SrBi2Sc2O7 (R32); r²SCAN; min. optical phonon freq. at Γ (imag. as negative) -31.91 cm^-1; average electronic part of the relative permittivity 3.577; n_∞ (orientational average) 1.891; signed birefringence (n_ε − n_ω) -0.136
AlCu (P6/mmm); HSEsol; min. optical phonon freq. at Γ (imag. as negative) 66.93 cm^-1